Calculated properties

Task: estimate the PBEsol ΔSCF on r2SCAN+rVV10 geometries result for a surface O atom (bonded to H and Si, and to Al of the adsorbate; donating an H bond to O; level with the adsorbate-free surface's top heavy atom) beside intact adsorbed AlMe2Cl on α-quartz SiO2(10-10) with 7.6 vicinal silanols per nm² (coverage 0.76 per nm²) (remark: its lab check passed, but had no case like this).
Answer: O 1s core ionization energy (relative to the vacuum level of the surface with no adsorbate, calibrated using one experimental peak) 539.02 eV and O 1s BE shift from the substrate signal 0.94 eV